Ta3MoCo2 in Fmm2 was studied in HSE06 hybrid DFT (remark: doubtful: it includes the strain energy of another functional's geometry), where its heat of formation equals 0.03 eV per atom.
Within PET-MAD-S 1.6 (machine-learned potential), Na$_2$Ba$_2$BiSb in P$\bar{4}$m2 is found to have an elastic constant C$_{44}$ of 7.53 GPa, a ν$_H$ of 0.306, a polycrystalline P-wave velocity of 2.871 km s⁻¹, a polycrystalline transverse sound velocity of 1.519 km s⁻¹ and a Debye temperature (elastic) of 145.1 K.
Within SOGGA, Ca$_3$W$_2$O$_9$ in R$\bar{3}$m (remark: doubtful) is found to have a directionally averaged hole effective mass (harmonic mean) of 1.337 m_0.
Within vdW-DF-cx, AlZrZn2 in P4/mmm is found to have a density of electronic states g(E) within roughly 0.2 eV on either side of the Fermi level of 0.462 states/eV per atom and an average Fermi velocity of 5.884 10⁵ m/s.